Calculated properties

When the band of the antisymmetric C-H stretch of CH3 bonded to N (the lower in wavenumber of 2 such; 6 modes per cell) at the reacting site after the step O-H* + HfCp(NMe2)3 → O-Hf(NMe2)3* + CpH on α-cristobalite SiO<sub>2</sub>(101) slab bearing 4.9 single silanols (≡Si-OH) per square nanometer of surface (in-plane cell area of 1.6 nm²) is calculated with r2SCAN+rVV10 (remark: such values missed their lab check in r2SCAN+rVV10; the product may have lower forms), the harmonic wavenumber of the band's lowest mode is 2965 cm-1 and the harmonic wavenumber of the band's highest mode is 3005 cm-1.
When the band of the Si-C stretch of CH3 bonded to Si (mixed with the rock of CH3 bonded to Si; 3 modes per cell) at the reacting site after the step N-H* + SiMe3(NMe2) → N-SiMe3* + HNMe2 on β-Si<sub>3</sub>N<sub>4</sub>(10-10) (NH<sub>2</sub>: 4.5 nm⁻², NH: 4.5 nm⁻²) (in-plane cell area of 1.3 nm²) is calculated with r2SCAN+rVV10 (remark: such values missed their lab check in r2SCAN+rVV10; the product may have lower forms), the harmonic wavenumber of the band's lowest mode is 667 cm-1 and the harmonic wavenumber of the band's highest mode is 692 cm-1.